crystal & symmetry & system & functional & distance between the nickel and phosphorus atoms in the most energetically favorable arrangement found [Å] \\
\hline
Cu & Fm-3m & Ni_Cu–P_Cu defect pair, periodic simulation cell of 108 sites & r²SCAN & 2.29 \\